DFT results

Task: estimate the r²SCAN result for Ba4Bi2O in I4/mmm.
Answer: E_form -1.70 eV/atom

Task: estimate the HSE result for ordered In0.5Al0.5N in Pna21.
Answer: E_form -0.70 eV/atom